bare W(110), reaction MoO2(acac)2 → C10H13MoO6* + H* (by C-H scission; MoO2(acac)2 = bis(acetylacetonato)dioxomolybdenum) at a full inhibitor layer of acetylacetone (enol) (bound by Hacac → C5H7O2* + ½ H2; 2.7 per nm²), 1.48 nm² cell | r2SCAN+rVV10 (remark: not checked against measurements) | E$_{TS}$ − E(separated reactants): 0.53 eV | transition-state energy relative to the adsorbed state: 1.45 eV | increase in TS energy caused by the inhibitor, relative to the uninhibited surface, each at its best site: 6.84 eV | reaction energy from the separated reactants to the adsorbed products: 0.12 eV
a-HfO$_{2}$ with a surface OH coverage of 6.7 per nm², (cyclopentadienyl)trimethoxohafnium adsorbed on a full inhibitor layer of (dimethylamino)trimethylsilane (bound by SiMe3(NMe2) + H* → SiC3H9* + C2H7N; 2.5 per nm²), less one molecule per cell,, 1.19 nm² cell, gas at 10 Pa | transition-state theory on r2SCAN+rVV10 (remark: not checked against measurements; one patch of a glass that a learned potential made; with estimated vibrations) | common logarithm of the fraction of sites occupied by the intact molecule at equilibrium at 250 °C, disregarding reactions: -3.9
a-SiO$_{2}$ with a surface OH coverage of 4.1 per nm², reaction O-[C6H15Si]* + Ru(EtCp)2 → O-Ru(EtCp)* + [C6H15Si]EtCp (Ru(EtCp)2 = bis(ethylcyclopentadienyl)ruthenium) at a full inhibitor layer of (tert-butyl)(dimethylamino)dimethylsilane (bound by SiMe2(tBu)(NMe2) + H* → SiC6H15* + C2H7N; 2.1 per nm²), less one molecule per cell,, 1.45 nm² cell, gas at 10 Pa | transition-state theory on optB88-vdW//r2SCAN+rVV10 (remark: not checked against measurements; from a constrained structure, not a true saddle; one patch of a glass that a learned potential made; the final products' energy is unknown; the slab has a lower form; with estimated vibrations) | log₁₀ of the net reaction rate per surface site (s⁻¹) at 150 °C, side reactions ignored: -50.3 | log₁₀ of the net reaction rate per surface site (s⁻¹) at 250 °C, side reactions ignored: -41.2 | log₁₀ of the net reaction rate per surface site (s⁻¹) at 350 °C, side reactions ignored: -35.1
bare Ru(0001), reaction C6H15O3Si* → C6H14O3Si + H* at a full inhibitor layer of trimethoxy(propyl)silane (bound by Si(nPr)(OMe)3 → SiC6H15O3* + ½ H2; 1.9 per nm²), 1.57 nm² cell | rev-vdW-DF2//r2SCAN+rVV10 (remark: r2SCAN+rVV10 missed its lab check on layers' densities and losses) | activation energy barrier: 0.66 eV | reaction energy with products adsorbed: -0.06 eV | energy change of reaction, with the gaseous product released from the surface: 1.68 eV | energy cost of desorbing the volatile by-product: 1.74 eV
clean CoSi$_{2}$(111) terminated by a Si-Co-Si trilayer, tetrakis(dimethylamido)hafnium adsorbed on a full inhibitor layer of butanethiol (bound by BuSH → C4H9S* + H*; 3.6 per nm²), less one molecule per cell,, 1.10 nm² cell | r2SCAN+rVV10 (remark: not checked against measurements) | energy of molecular adsorption, with negative values meaning bound: -1.07 eV
Mo(110)-(2×1)-O (0.5 ML, threefold hollow sites), reaction [C6H6N]* + HfCl4 → Cl* + [C6H6N]HfCl3* at a full inhibitor layer of aniline (bound by aniline → C6H6N* + ½ H2; 3.9 per nm²), 1.82 nm² cell, gas at 10 Pa | transition-state theory on optB88-vdW//r2SCAN+rVV10 (remark: not checked against measurements; from a constrained structure, not a true saddle; the top may be a constrained point on the way into the layer; with estimated vibrations) | activation energy of the reaction from the adsorbed state, from the local Arrhenius slope at 250 °C: 1.38 eV | decadic logarithm of the rate coefficient in s⁻¹ for reaction out of the adsorbed state at 250 °C: 0.2 | log10(k$_{rev}$/s⁻¹) at 250 °C: 0.2 | log10 of the fraction of impinging molecules that react at 250 °C: -12.5
amorphous WO$_{3}$ slab with a surface OH density of 4.1 per nm², modeling the native oxide on tungsten, tricarbonyl(trimethylenemethane)ruthenium adsorbed on a full inhibitor layer of 3-hexyne (bound by hexyne + H* → C6H11*; 2.7 per nm²), less one molecule per cell,, 1.46 nm² cell | transition-state theory on r2SCAN+rVV10 (remark: not checked against measurements; one patch of a glass that a learned potential made; with estimated vibrations) | Arrhenius activation energy for molecular desorption (250 °C): 0.61 eV | log10 A (s⁻¹), molecular desorption, 250 °C: 17.6 | log10 of the rate coefficient for molecular desorption in s⁻¹ at 150 °C: 10.2 | log10 of the rate coefficient for molecular desorption in s⁻¹ at 250 °C: 11.7 | log10 of the rate coefficient for molecular desorption in s⁻¹ at 350 °C: 12.6
β-Si3N4(0001) with 6.0 OH and 6.0 NH per nm², carrying the product of O-H* + Ru(acac)2(CO)2 → O-Ru(acac)(CO)2* + Hacac, H2 adsorbed, 1.50 nm² cell | rev-vdW-DF2//r2SCAN+rVV10 (remark: not checked against measurements; the precursor's own reaction is doubtful; the slab has a lower form) | energy of molecular adsorption, with negative values meaning bound: -0.33 eV
clean C54-TiSi$_{2}$(001) surface, H2O adsorbed on a full inhibitor layer of butylphosphonic acid (bound by BuPO3H2 → PC4H10O3* + H*; 3.8 per nm²), 1.57 nm² cell, gas at 10 Pa | transition-state theory on rev-vdW-DF2//r2SCAN+rVV10 (remark: r2SCAN+rVV10 missed its lab check on layers' densities and losses; includes a rearrangement of the surface; the slab has a lower form) | common logarithm of the fraction of sites occupied by the intact molecule at equilibrium at 250 °C, disregarding reactions: -6.3
Si0.5Ge0.5(100)-(2×1), with one H on each dimer atom, reaction Si-H* + MoO2Cl2 → Si-(MoO2Cl2·H)*, 1.22 nm² cell | HSE06-D3(BJ)//r2SCAN+rVV10 (remark: not checked against measurements; one random arrangement of the alloy) | reaction energy from the separated reactants to the adsorbed products: -0.85 eV
bare TiN(100) slab, reaction [C2H6N]* + WCl5 → Cl* + [C2H6N]WCl4* at a full inhibitor layer of bis(dimethylamino)dimethylsilane (bound by SiMe2(NMe2)2 → SiC4H12N* + C2H6N*; 1.1 per nm²), 1.78 nm² cell, gas at 10 Pa | transition-state theory on r2SCAN+rVV10 (remark: not checked against measurements; from a constrained structure, not a true saddle; in the adsorbed product the ligand only bridges to the surface; its electronic state is in doubt; no saddle was found; other bonds change too; with estimated vibrations) | log₁₀ of the net reaction rate per surface site (s⁻¹) at 250 °C, side reactions ignored: 4.1 | log₁₀ of the net reaction rate per surface site (s⁻¹) at 400 °C, side reactions ignored: 4.0 | log₁₀ of the net reaction rate per surface site (s⁻¹) at 550 °C, side reactions ignored: 4.0
bare copper(111), reaction Ru(PhEt)(Et-chd) → Ru(PhEt)* + Et-chd* (Ru(PhEt)(Et-chd) = (1-ethyl-1,4-cyclohexadiene)(ethylbenzene)ruthenium) at a full inhibitor layer of acetylacetone (enol) (bound by Hacac → C5H7O2* + ½ H2; 2.7 per nm²), 1.48 nm² cell | r2SCAN+rVV10 (remark: not checked against measurements; the inhibitors move aside, over an unknown barrier) | reaction energy from the separated reactants to the adsorbed products: -0.56 eV
hydroxylated m-ZrO$_{2}$($\bar{1}$11), bridging OH coverage 4.5 nm⁻², reaction [C6H5N]H* + Zr(NMe2)4 → [C6H5N]Zr(NMe2)3* + HNMe2 (Zr(NMe2)4 = tetrakis(dimethylamido)zirconium) at a full inhibitor layer of aniline (bound by aniline + OH* → C6H6N* + H2O; 2.3 per nm²), less one molecule per cell,, 1.33 nm² cell, gas at 10 Pa | transition-state theory on HSE06-D3(BJ)//r2SCAN+rVV10 (remark: not checked against measurements; with estimated vibrations) | log₁₀ of the net reaction rate per surface site (s⁻¹) at 150 °C, side reactions ignored: -1.6 | log₁₀ of the net reaction rate per surface site (s⁻¹) at 250 °C, side reactions ignored: 1.0 | log₁₀ of the net reaction rate per surface site (s⁻¹) at 350 °C, side reactions ignored: -0.1
Cu(111) (clean) vs. a-SiO$_{2}$ (4.1 OH nm⁻²), initial uptake of Si(NCO)4 with no inhibitor, precursor at 10 Pa | transition-state theory on rev-vdW-DF2//r2SCAN+rVV10 (no better than guessing on published processes) (remark: this method missed its lab check on sticking probabilities; first steps on ideal surfaces, not a film's selectivity; one patch of a glass that a learned potential made; the limits are for a further step that takes 1 s or no time; the reference surface relaxed to a lower form; the slab has a lower form; this approach missed its lab check on selectivity; uptake on Cu(111) may be too high) | minimum log10 ratio of the uptake rate on Cu(111) to that on SiO$_{2}$ at 250 °C: -4.2 | minimum log10 ratio of the uptake rate on Cu(111) to that on SiO$_{2}$ at 350 °C: -5.2 | upper estimate of log10 of the uptake rate on Cu(111) relative to SiO$_{2}$ at 250 °C: -1.8 | upper estimate of log10 of the uptake rate on Cu(111) relative to SiO$_{2}$ at 350 °C: -1.3
amorphous MoO3 with 4.1 OH per nm² (a model of molybdenum's native oxide), carrying the product of O-H* + Ru(C6H6)(chd) → O-Ru(C6H6)(chd·H)*, reaction Ru(C6H6)(chd·H)* + H2 → RuH(C6H6)* + chd·H2, 1.46 nm² cell | r2SCAN+rVV10 (remark: not checked against measurements; one patch of a glass that a learned potential made; the precursor's own reaction is doubtful) | reaction energy from the separated reactants to the adsorbed products: 1.15 eV | reaction energy to the fully separated products, referenced to the separated reactants: 1.98 eV | reaction energy from the separated reactants to the separated products, with the surface annealed: 1.51 eV | energy cost of desorbing the volatile by-product: 0.83 eV
hydroxylated wurtzite ZnO(0001), with 5.6 bridging OH per nm², reaction O-H* + HfCl4 → O-HfCl3* + HCl at a full inhibitor layer of aniline (bound by aniline + OH* → C6H6N* + H2O; 4.9 per nm²), less one molecule per cell,, 1.44 nm² cell | r2SCAN+rVV10 (remark: not checked against measurements; from a constrained structure, not a true saddle; the polar slab has an unscreened field; the reference layer relaxed to a lower form; the true top may be higher) | E$_{TS}$ − E(separated reactants): 0.72 eV | transition-state energy relative to the adsorbed state: 1.28 eV | increase in TS energy caused by the inhibitor, relative to the uninhibited surface, each at its best site: 3.58 eV
a-Ta$_{2}$O$_{5}$ with a surface OH coverage of 4.7 per nm², MoO2Cl2 adsorbed on a full inhibitor layer of acetylacetone (enol) (bound by Hacac + OH* → C5H7O2* + H2O; 3.1 per nm²), less one molecule per cell,, 1.27 nm² cell | r2SCAN+rVV10 (remark: not checked against measurements; one patch of a glass that a learned potential made; the slab has a lower form) | energy of molecular adsorption, with negative values meaning bound: -1.60 eV
bare rhodium(111), MoCl5 adsorbed on a full inhibitor layer of aniline (bound by aniline → C6H6N* + ½ H2; 3.0 per nm²), less one molecule per cell,, 0.99 nm² cell | r2SCAN+rVV10 (remark: r2SCAN+rVV10's magnetism here may be an artefact) | d$_{min}$(Mo_molecule–N_inhibitor): 2.26 Å | closest approach of the molecule's Cl to any surface Rh atom: 2.37 Å | precursor Mo height above the top non-hydrogen atom of the undisturbed layer: 1.5 Å | Bader charge of the adsorbate: -0.88 e
bare TaN(100) (cubic, distorted), reaction Ru(EtCp)(dmpd) → C14H19Ru* + H* (by C-H scission, with the H going to the surface's N; Ru(EtCp)(dmpd) = (2,4-dimethylpentadienyl)(ethylcyclopentadienyl)ruthenium), 1.54 nm² cell, gas at 10 Pa | transition-state theory on rev-vdW-DF2//r2SCAN+rVV10 (remark: this method missed its lab check on sticking probabilities; a higher saddle may lie on the way; a structure isn't fully relaxed; crowded by its periodic images; its electronic state is in doubt; the adsorbed molecule has a nearly broken bond; the ideal slab's distortion is peculiar to this cell; the product can fall back, so it assumes a further step that takes 1 s; with estimated vibrations) | log₁₀ of the net reaction rate per surface site (s⁻¹) at 150 °C, side reactions ignored: -13.4 | log₁₀ of the net reaction rate per surface site (s⁻¹) at 250 °C, side reactions ignored: -10.6 | log₁₀ of the net reaction rate per surface site (s⁻¹) at 350 °C, side reactions ignored: -8.6 | log₁₀ of the net reaction rate per surface site (s⁻¹) at 450 °C, side reactions ignored: -7.2
bare cobalt(0001), reaction CoCp2 → C10H9Co* + H* (by C-H scission; CoCp2 = bis(cyclopentadienyl)cobalt) at a full inhibitor layer of aniline (bound by aniline → C6H6N* + ½ H2; 2.0 per nm²), less one molecule per cell,, 1.47 nm² cell, gas at 10 Pa | transition-state theory on rev-vdW-DF2//r2SCAN+rVV10 (remark: not checked against measurements; an unconfirmed saddle; with estimated vibrations) | activation energy of the reaction from the adsorbed state, from the local Arrhenius slope at 250 °C: 0.12 eV | log10 of the fraction of impinging molecules that react at 250 °C: 0.0
a-Al$_{2}$O$_{3}$ with a surface OH coverage of 7.2 per nm², reaction O-H* + RuO4 → O-RuO3(OH)*, 1.11 nm² cell, gas at 10 Pa | transition-state theory on rev-vdW-DF2//r2SCAN+rVV10 (remark: this method missed its lab check on sticking probabilities; includes a surface proton's move; one patch of a glass that a learned potential made; the product can fall back, so it assumes a further step that takes 1 s; the slab has a lower form) | log₁₀ of the net reaction rate per surface site (s⁻¹) at 150 °C, side reactions ignored: -12.6 | log₁₀ of the net reaction rate per surface site (s⁻¹) at 250 °C, side reactions ignored: -12.9 | log₁₀ of the net reaction rate per surface site (s⁻¹) at 350 °C, side reactions ignored: -13.0 | log₁₀ of the net reaction rate per surface site (s⁻¹) at 450 °C, side reactions ignored: -13.1
bare platinum(111), reaction C6H17N2Si* → CH2* + C5H15N2Si* at a full inhibitor layer of bis(dimethylamino)dimethylsilane (bound by SiMe2(NMe2)2 → SiC6H17N2* + ½ H2; 1.2 per nm²), 1.67 nm² cell | rev-vdW-DF2//r2SCAN+rVV10 (remark: r2SCAN+rVV10 missed its lab check on layers' densities and losses) | activation energy barrier: 1.19 eV